First-principles data

r2SCAN+DMFT at 600 K with no U on the anions run on Ti5ON4 [#71] finished: weight of the conductivity under 0.5 eV by DMFT, as a share of the bands' = 87 %, daylight transmittance of a 10 nm film by DMFT = 60.2 %, solar absorptance of a metal's flat surface by DMFT = 24 %, absorption coefficient at 633 nm by DMFT = 63.7 per μm, reflectance at 633 nm by DMFT = 79 %, paramagnet's gap in DMFT's optics = 0.0 eV
r2SCAN+DMFT at 600 K with no U on the anions run on BiRu2O6 [#162] (remark: as a metal, which may be false) finished: weight of the conductivity under 0.5 eV by DMFT, as a share of the bands' = 102 %, daylight transmittance of a 10 nm film by DMFT = 61.9 %, solar absorptance of a metal's flat surface by DMFT = 63 %, absorption coefficient at 633 nm by DMFT = 16.7 per μm, reflectance at 633 nm by DMFT = 20 %, paramagnet's gap in DMFT's optics = 0.0 eV
r2SCAN+DMFT at 600 K with no U on the anions run on Ti4CN3 [#166] finished: weight of the conductivity under 0.5 eV by DMFT, as a share of the bands' = 91 %, daylight transmittance of a 10 nm film by DMFT = 61.8 %, solar absorptance of a metal's flat surface by DMFT = 39 %, absorption coefficient at 633 nm by DMFT = 36.1 per μm, reflectance at 633 nm by DMFT = 43 %, paramagnet's gap in DMFT's optics = 0.0 eV
r2SCAN+DMFT at 600 K with no U on the anions run on Ti4N [#65] finished: weight of the conductivity under 0.5 eV by DMFT, as a share of the bands' = 93 %, daylight transmittance of a metal's 10 nm film by DMFT = 22 %, solar absorptance of a flat surface by DMFT = 45.2 %, absorption coefficient at 5000 nm by DMFT = 22.6 per μm, reflectance at 5000 nm by DMFT = 81 %, paramagnet's gap in DMFT's optics = 0.0 eV
r2SCAN+DMFT at 600 K with no U on the anions run on Ti4BN2 [#63] finished: weight of the conductivity under 0.5 eV by DMFT, as a share of the bands' = 94 %, daylight transmittance of a metal's 10 nm film by DMFT = 31 %, solar absorptance of a flat surface by DMFT = 45.6 %, absorption coefficient at 5000 nm by DMFT = 25.3 per μm, reflectance at 5000 nm by DMFT = 84 %, paramagnet's gap in DMFT's optics = 0.0 eV
r2SCAN+DMFT at 600 K with no U on the anions run on Ti3O4 [#139] finished: weight of the conductivity under 0.5 eV by DMFT, as a share of the bands' = 82 %, daylight transmittance of a metal's 10 nm film by DMFT = 71 %, solar absorptance of a flat surface by DMFT = 22.7 %, absorption coefficient at 5000 nm by DMFT = 52.3 per μm, reflectance at 5000 nm by DMFT = 89 %, paramagnet's gap in DMFT's optics = 0.0 eV
r2SCAN+DMFT at 600 K with no U on the anions run on HfTiN [Cmmm] finished: weight of the conductivity under 0.5 eV by DMFT, as a share of the bands' = 98 %, daylight transmittance of a metal's 10 nm film by DMFT = 29 %, solar absorptance of a flat surface by DMFT = 48 %, absorption coefficient at 5000 nm by DMFT = 35.2 per μm, reflectance at 5000 nm by DMFT = 89 %, paramagnet's gap in DMFT's optics = 0.0 eV
r2SCAN+DMFT at 600 K with no U on the anions run on CaTi2O4 [#63] finished: weight of the conductivity under 0.5 eV by DMFT, as a share of the bands' = 82 %, daylight transmittance of a metal's 10 nm film by DMFT = 81 %, solar absorptance of a flat surface by DMFT = 67.7 %, absorption coefficient at 5000 nm by DMFT = 20.2 per μm, reflectance at 5000 nm by DMFT = 76 %, paramagnet's gap in DMFT's optics = 0.0 eV
r2SCAN+DMFT at 600 K with no U on the anions run on ZrNbN [#129] finished: weight of the conductivity under 0.5 eV by DMFT, as a share of the bands' = 100 %, daylight transmittance of a 10 nm film by DMFT = 34.7 %, solar absorptance of a metal's flat surface by DMFT = 39 %, absorption coefficient at 633 nm by DMFT = 67.7 per μm, reflectance at 633 nm by DMFT = 61 %, paramagnet's gap in DMFT's optics = 0.0 eV
r2SCAN+DMFT at 600 K with no U on the anions run on Ti6N5 [#12] finished: weight of the conductivity under 0.5 eV by DMFT, as a share of the bands' = 100 %, daylight transmittance of a metal's 10 nm film by DMFT = 31 %, solar absorptance of a flat surface by DMFT = 33.3 %, absorption coefficient at 5000 nm by DMFT = 30.2 per μm, reflectance at 5000 nm by DMFT = 86 %, paramagnet's gap in DMFT's optics = 0.0 eV
r2SCAN+DMFT at 600 K with no U on the anions run on Ca2PtO4 [#139] finished: weight of the conductivity under 0.5 eV by DMFT, as a share of the bands' = 35 %, daylight transmittance of a 10 nm film by DMFT = 74.7 %, solar absorptance of a metal's flat surface by DMFT = 82 %, absorption coefficient at 633 nm by DMFT = 7.2 per μm, reflectance at 633 nm by DMFT = 18 %, paramagnet's gap in DMFT's optics = 0.0 eV
r2SCAN+DMFT at 600 K with no U on the anions run on ordered Hf0.5Ti2.5N2 [#12] finished: weight of the conductivity under 0.5 eV by DMFT, as a share of the bands' = 97 %, daylight transmittance of a metal's 10 nm film by DMFT = 28 %, solar absorptance of a flat surface by DMFT = 42.4 %, absorption coefficient at 5000 nm by DMFT = 30.1 per μm, reflectance at 5000 nm by DMFT = 87 %, paramagnet's gap in DMFT's optics = 0.0 eV